Simulation summary

orthorhombic BaSiO$_3$
functional: LDA
remark: doubtful: it includes the strain energy of another functional's geometry
E$_f$: -3.3 eV per atom
lab value: formation enthalpy -3.371 eV/atom (298 K)

BaCu2HfSe4 (space group I222)
functional: r²SCAN
E$_f$: -1.2 eV per atom